[transition-state theory on RPBE with r²SCAN+rVV10's prefactor] isolated Cu adatom on Cu(111) with 0.25 ML S (remark: not checked against measurements; the added element's arrangement is assumed): single-path hopping rate in the most favourable direction at 25 °C = 3500 s⁻¹, single-path hopping rate in the most favourable direction at 100 °C = 260000 s⁻¹, single-path hopping rate in the most favourable direction at 250 °C = 3.6e+07 s⁻¹, single-path hopping rate in the most favourable direction at 400 °C = 5.5e+08 s⁻¹